DFT results

| Compound | Symmetry | Theory | Result |
|---|---|---|---|
| W3Se3S2Te | Cm | vdW-DF-cx | m<sub>e</sub>* 0.60 mₑ |
| YNbN2 | P-6m2 | MACE-MPA-0 (machine-learned potential) | volume per atom 12.5 Å3/atom |